DFT results

| Compound | Space group | Case | Theory | Remark | Smallest-magnitude principal value of the ¹⁷O hyperfine tensor [MHz] | Oxygen-17 hyperfine interaction tensor eigenvalue with the middle absolute value [MHz] | Principal component of A(¹⁷O) with the largest absolute value [MHz] | Core-polarization contribution to the ¹⁷O isotropic hyperfine coupling constant [MHz] |
|---|---|---|---|---|---|---|---|---|
| monoclinic HfO2 | P21/c | Os on Hf's site, charge 0, spin 1, about C1 symmetry, nucleus: O with 1 Os at 1.94 Å and 2 Hf at 2.06 to 2.17 Å, 1.94 Å from the atom with the most spin | HSE | - | -3.15 | 6.10 | -14.3 | 5.96 |
| monoclinic ZrO2 | P21/c | Se on O's site, charge -1, spin 1/2, on the O site with 3 Zr at a mean 2.09 Å, about C1 symmetry, nucleus: O with 4 Zr at 2.15 to 2.27 Å, 2.27 Å from the atom with the most spin | HSE | - | -2.16 | 3.12 | 4.60 | 0.45 |
| alpha-Al2O3 | R-3c | F on O's site next to Ga on Al's site, charge 0, spin 1/2, about C1 symmetry, nucleus: O with 3 Al at 1.82 to 1.94 Å and 1 Ga at 2.21 Å, 2.21 Å from the atom with the most spin | HSE | this charge is never the stable one | -48.6 | -48.7 | -73.1 | 5.72 |